First-principles data

HSE06 (partly with r2SCAN force constants) + T-matrix and Boltzmann transport predicts that a Pd(Si) center in 4H-silicon carbide (4H stacking, hexagonal Si position, Q = -1, 3 unpaired electrons per defect, N_def = 1·10²⁰ cm⁻³, RTA solution at 300 K without free-carrier scattering) (remark: the same calculation in r2SCAN missed its lab check on dopants that give free carriers; the defect's scattering is probably a little low; leaves out scattering by the defect's spin or reorientation; from a small supercell, whose images affect the defect strongly) has a 50% accumulation frequency of the lattice thermal conductivity of 2.6 THz and a phonon mean free path (MFP) at which cumulative κ reaches 50% of the total of 1100 nm.

HSE06 (partly with r2SCAN force constants) + T-matrix and Boltzmann transport gives a Ba(Ga) center in gallium arsenide (BTE-RTA, T = 300 K, off-centre Ba with q = -1, n_def = 1 × 10^20 cm^-3, phonon–electron scattering omitted) (remark: the same calculation in r2SCAN missed its lab check on dopants that give free carriers; the defect's scattering is probably a little low; from a small supercell, whose images affect the defect strongly; rough, as an atom is too loosely held to be harmonic) a 50% accumulation frequency of the lattice thermal conductivity of 2.5 THz and a phonon mean free path (MFP) at which cumulative κ reaches 50% of the total of 56 nm.

PBEsol (partly with r2SCAN force constants) + T-matrix and Boltzmann transport gives a Sn(Ge) center in rutile germanium dioxide (BTE-RTA at 300 K, neutral defect density of 1e20 cm^-3) (remark: the same calculation in r2SCAN missed its lab check) a 50% accumulation frequency of the lattice thermal conductivity of 3.9 THz and a phonon mean free path (MFP) at which cumulative κ reaches 50% of the total of 55 nm.

HSE06 (partly with r2SCAN force constants) + T-matrix and Boltzmann transport predicts that a C(Al) center in alpha-alumina (1×10²⁰ cm⁻³ neutral defects, each with 1 unpaired electron and carbon relaxed off-center, at 300 K in the relaxation time approximation) (remark: the same calculation in r2SCAN missed its lab check; leaves out scattering by the defect's spin or reorientation) has a 50% accumulation frequency of the lattice thermal conductivity of 4.2 THz and a phonon mean free path (MFP) at which cumulative κ reaches 50% of the total of 62 nm.

HSE06 (partly with r2SCAN force constants) + T-matrix and Boltzmann transport predicts that S on C's site in C in Fd-3m (neutral, 1e20 defects/cm³, 300 K, relaxation-time approximation) (remark: the same calculation in r2SCAN missed its lab check; from a small supercell, whose images affect the defect strongly; the force constants are rough) has a 50% accumulation frequency of the lattice thermal conductivity of 4.7 THz and a phonon mean free path (MFP) at which cumulative κ reaches 50% of the total of 1800 nm.

PBEsol (partly with r2SCAN force constants) + T-matrix and Boltzmann transport gives H on O's site in monoclinic HfO2 in P21/c (threefold O site, charge +1, no free-carrier scattering, 1e20 defects/cm³, 300 K, relaxation-time approximation) (remark: the same calculation in r2SCAN missed its lab check on dopants that give free carriers; the defect's scattering is probably a little low; the host's anharmonic force constants fit less well than usual) a 50% accumulation frequency of the lattice thermal conductivity of 2.2 THz and a phonon mean free path (MFP) at which cumulative κ reaches 50% of the total of 41 nm.

PBEsol (partly with r2SCAN force constants) + T-matrix and Boltzmann transport predicts that a Nb(In) center in indium phosphide (charge q = 0, 2S = 2, n_def = 1×10²⁰ cm⁻³, T = 300 K, BTE-RTA) (remark: the same calculation in r2SCAN missed its lab check; leaves out scattering by the defect's spin or reorientation; from a small supercell, whose images affect the defect strongly) has a 50% accumulation frequency of the lattice thermal conductivity of 1.2 THz and a phonon mean free path (MFP) at which cumulative κ reaches 50% of the total of 510 nm.

r2SCAN + T-matrix and Boltzmann transport gives S on Si's site in diamond cubic Si in Fd-3m (charge +1, 1 unpaired electron, no free-carrier scattering, 1e20 defects/cm³, 300 K, relaxation-time approximation) (remark: this method missed its lab check on dopants that give free carriers; leaves out scattering by the defect's spin or reorientation) a 50% accumulation frequency of the lattice thermal conductivity of 1.7 THz and a phonon mean free path (MFP) at which cumulative κ reaches 50% of the total of 330 nm.

PBEsol (partly with r2SCAN force constants) + T-matrix and Boltzmann transport gives a C(Al) center in aluminum arsenide (defects of charge +1 at 1×10²⁰ cm⁻³, 300 K, single-mode relaxation time approximation, no scattering by free electrons or holes) (remark: the same calculation in r2SCAN missed its lab check on dopants that give free carriers; the defect's scattering is probably a little low) a 50% accumulation frequency of the lattice thermal conductivity of 1.5 THz and a phonon mean free path (MFP) at which cumulative κ reaches 50% of the total of 580 nm.

HSE06 (partly with r2SCAN force constants) + T-matrix and Boltzmann transport gives a vacancy on the Sn sublattice of rutile tin dioxide (defects of charge -4 at 1×10²⁰ cm⁻³, 300 K, single-mode relaxation time approximation, no scattering by free electrons or holes) (remark: the same calculation in r2SCAN missed its lab check on dopants that give free carriers; the defect's scattering is probably a little low; the change in the bonds probably reaches beyond the atoms calculated; a lower structure may have been missed; this charge state may not be the stable one) a 50% accumulation frequency of the lattice thermal conductivity of 2.2 THz and a phonon mean free path (MFP) at which cumulative κ reaches 50% of the total of 60 nm.

PBEsol (partly with r2SCAN force constants) + T-matrix and Boltzmann transport gives a Cd(Al) center in aluminum nitride (defects of charge -1 at 1×10²⁰ cm⁻³, 300 K, single-mode relaxation time approximation, no scattering by free electrons or holes) (remark: the same calculation in r2SCAN missed its lab check on dopants that give free carriers; the defect's scattering is probably a little low; from a small supercell, whose images affect the defect strongly) a 50% accumulation frequency of the lattice thermal conductivity of 6.2 THz and a phonon mean free path (MFP) at which cumulative κ reaches 50% of the total of 59 nm.

PBEsol (partly with r2SCAN force constants) + T-matrix and Boltzmann transport predicts that Sn on Zn's site in ZnInGaO4 in R3m (ordered model, charge +2, no free-carrier scattering, 1e20 defects/cm³, 300 K, relaxation-time approximation) (remark: the same calculation in r2SCAN missed its lab check on dopants that give free carriers; the defect's scattering is probably a little low; the real, disordered material conducts heat much less well) has a 50% accumulation frequency of the lattice thermal conductivity of 1.5 THz and a phonon mean free path (MFP) at which cumulative κ reaches 50% of the total of 230 nm.

PBEsol (partly with r2SCAN force constants) + T-matrix and Boltzmann transport gives a F(N) center in c-boron nitride (BTE-RTA at 300 K, neutral defect density of 1e20 cm^-3) (remark: the same calculation in r2SCAN missed its lab check; from a small supercell, whose images affect the defect strongly; rough, as a distortion around the defect is nearly unstable) a 50% accumulation frequency of the lattice thermal conductivity of 8.7 THz and a phonon mean free path (MFP) at which cumulative κ reaches 50% of the total of 200 nm.

r2SCAN + T-matrix and Boltzmann transport predicts that a Fe(In) center in cubic indium oxide (S6-symmetric In site, charge +2, 3 unpaired electrons, no free-carrier scattering, 1e20 defects/cm³, 300 K, relaxation-time approximation) (remark: this method missed its lab check on dopants that give free carriers; the defect's scattering is probably a little low; leaves out scattering by the defect's spin or reorientation; the change in the bonds probably reaches beyond the atoms calculated) has a 50% accumulation frequency of the lattice thermal conductivity of 1.4 THz and a phonon mean free path (MFP) at which cumulative κ reaches 50% of the total of 130 nm.

PBEsol (partly with r2SCAN force constants) + T-matrix and Boltzmann transport predicts that a Ta(B) center in zincblende boron phosphide (BTE-RTA, T = 300 K, off-centre Ta with q = +2, n_def = 1 × 10^20 cm^-3, phonon–electron scattering omitted) (remark: the same calculation in r2SCAN missed its lab check on dopants that give free carriers; from a small supercell, whose images affect the defect strongly) has a 50% accumulation frequency of the lattice thermal conductivity of 5.6 THz and a phonon mean free path (MFP) at which cumulative κ reaches 50% of the total of 60 nm.

r2SCAN + T-matrix and Boltzmann transport predicts that a Si(Zn) center in zinc oxide (defects of charge +2 at 1×10²⁰ cm⁻³, 300 K, single-mode relaxation time approximation, no scattering by free electrons or holes) (remark: this method missed its lab check on dopants that give free carriers; the defect's scattering is probably a little low) has a 50% accumulation frequency of the lattice thermal conductivity of 1.9 THz and a phonon mean free path (MFP) at which cumulative κ reaches 50% of the total of 130 nm.

r2SCAN + T-matrix and Boltzmann transport predicts that a Liᵢ center in corundum-type gallium oxide (defects of charge +1 at 1×10²⁰ cm⁻³, 300 K, single-mode relaxation time approximation, no scattering by free electrons or holes) (remark: this method missed its lab check on dopants that give free carriers; the defect's scattering is probably a little low) has a 50% accumulation frequency of the lattice thermal conductivity of 2.5 THz and a phonon mean free path (MFP) at which cumulative κ reaches 50% of the total of 69 nm.

HSE06 (partly with r2SCAN force constants) + T-matrix and Boltzmann transport gives a Sn(Mg) center in magnesium oxide (defects of charge +2 at 1×10²⁰ cm⁻³, 300 K, single-mode relaxation time approximation, no scattering by free electrons or holes) (remark: the same calculation in r2SCAN missed its lab check on dopants that give free carriers; the defect's scattering is probably a little low) a 50% accumulation frequency of the lattice thermal conductivity of 6.3 THz and a phonon mean free path (MFP) at which cumulative κ reaches 50% of the total of 24 nm.

PBEsol (partly with r2SCAN force constants) + T-matrix and Boltzmann transport predicts that a Mo(Al) center in cubic aluminum phosphide (charge state +1, 2 unpaired electrons, free-carrier scattering neglected, defect concentration 1 × 10²⁰ cm⁻³, T = 300 K, RTA) (remark: the same calculation in r2SCAN missed its lab check on dopants that give free carriers; the defect's scattering is probably a little low; leaves out scattering by the defect's spin or reorientation) has a 50% accumulation frequency of the lattice thermal conductivity of 2.1 THz and a phonon mean free path (MFP) at which cumulative κ reaches 50% of the total of 130 nm.

r2SCAN + T-matrix and Boltzmann transport predicts that Ru on Ga's site in wurtzite GaN in P63mc (charge +1, no free-carrier scattering, 1e20 defects/cm³, 300 K, relaxation-time approximation) (remark: this method missed its lab check on dopants that give free carriers; the defect's scattering is probably a little low) has a 50% accumulation frequency of the lattice thermal conductivity of 2.2 THz and a phonon mean free path (MFP) at which cumulative κ reaches 50% of the total of 760 nm.

HSE06 (partly with r2SCAN force constants) + T-matrix and Boltzmann transport predicts that a Fᵢ center in gallium phosphide (defects of charge -1 at 1×10²⁰ cm⁻³, 300 K, single-mode relaxation time approximation, no scattering by free electrons or holes) (remark: the same calculation in r2SCAN missed its lab check on dopants that give free carriers; the defect's scattering is probably a little low) has a 50% accumulation frequency of the lattice thermal conductivity of 1.6 THz and a phonon mean free path (MFP) at which cumulative κ reaches 50% of the total of 640 nm.

HSE06 (partly with r2SCAN force constants) + T-matrix and Boltzmann transport gives a P(N) center in β-silicon nitride in P6₃/m (neutral off-center P on the N 6h site, 1×10²⁰ defects/cm³, 300 K, RTA) (remark: the same calculation in r2SCAN missed its lab check; may not be converged in the phonon mesh; this method makes the pure crystal's conductivity far too high) a 50% accumulation frequency of the lattice thermal conductivity of 3.2 THz and a phonon mean free path (MFP) at which cumulative κ reaches 50% of the total of 350 nm.

HSE06 (partly with r2SCAN force constants) + T-matrix and Boltzmann transport predicts that a Zn(Al) center in aluminum antimonide (defects of charge -1 at 1×10²⁰ cm⁻³, 300 K, single-mode relaxation time approximation, no scattering by free electrons or holes) (remark: the same calculation in r2SCAN missed its lab check on dopants that give free carriers; the defect's scattering is probably a little low) has a 50% accumulation frequency of the lattice thermal conductivity of 1.5 THz and a phonon mean free path (MFP) at which cumulative κ reaches 50% of the total of 300 nm.

PBEsol (partly with r2SCAN force constants) + T-matrix and Boltzmann transport predicts that a S(O) center in wurtzite beryllium oxide (BTE-RTA at 300 K, neutral defect density of 1e20 cm^-3) (remark: the same calculation in r2SCAN missed its lab check) has a 50% accumulation frequency of the lattice thermal conductivity of 8.2 THz and a phonon mean free path (MFP) at which cumulative κ reaches 50% of the total of 64 nm.